Computed values

dissociative electron ionisation of an isolated MoCl5(NCO) molecule into MoCl5⁺, neutral NCO and 2 outgoing electrons by r2SCAN-D4//ωB97X-D3(BJ) (remark: not checked against measurements) → thermodynamic threshold energy at 0 K 10.84 eV
gas-phase dissociative ionization e⁻ + SeCl(OMe) → Se(OMe) + Cl⁺ + 2 e⁻ by r2SCAN-D4//ωB97X-D3(BJ) (remark: not checked against measurements) → thermodynamic threshold energy at 0 K 15.72 eV
dissociative electron capture by gaseous SiF(OH) to give Si(OH)⁻ and atomic fluorine by r2SCAN-D4//ωB97X-D3(BJ) (remark: not checked against measurements) → thermodynamic threshold energy at 0 K 5.84 eV
dissociative electron attachment to gas-phase BF2I yielding I⁻ and BF2 by r2SCAN-D4//ωB97X-D3(BJ) (remark: not checked against measurements) → thermodynamic threshold energy at 0 K 0.43 eV